Computed values

Q: What does r2SCAN give for Ga₃PSb₂ (No. 156) ([0001], [112̄0] shear strain component = +3%) (remark: without LO-TO splitting)?
A: The highest phonon wavenumber at q = 0 (without LO–TO splitting) is 345 cm^-1.

Q: What does rev-vdW-DF2 give for BiIn₂Se (No. 166) (remark: without LO-TO splitting)?
A: The highest phonon wavenumber at q = 0 (without LO–TO splitting) is 113 cm^-1.

Q: What does SevenNet-0 (machine-learned potential) give for ordered SnS₀.₄Te₀.₆ (No. 8) ((001) in-plane biaxial strain of -2%) (remark: doubtful: it relaxed to a cell whose proportions differ from the given one's by over 8%; without LO-TO splitting)?
A: The highest phonon wavenumber at q = 0 (without LO–TO splitting) is 179 cm^-1.

Task: estimate the PBEsol result for LiNCO (No. 63) (remark: without LO-TO splitting).
Answer: highest phonon wavenumber at q = 0 (without LO–TO splitting) 2188 cm^-1

Q: What does r2SCAN give for BiAlO₄ (No. 65) (remark: without LO-TO splitting)?
A: The highest phonon wavenumber at q = 0 (without LO–TO splitting) is 721 cm^-1.

Task: estimate the PBEsol result for ZnHg3TeSe3 (Cm) (remark: without LO-TO splitting).
Answer: highest phonon wavenumber at q = 0 (without LO–TO splitting) 204 cm^-1

Task: estimate the HSE06 result for HfNi2As2 (P-3m1) (remark: without LO-TO splitting).
Answer: highest phonon wavenumber at q = 0 (without LO–TO splitting) 287 cm^-1

Q: What does PET-OMat-S (machine-learned potential) give for Ni₂HfSi₂ (No. 139) (remark: without LO-TO splitting)?
A: The highest phonon wavenumber at q = 0 (without LO–TO splitting) is 504 cm^-1.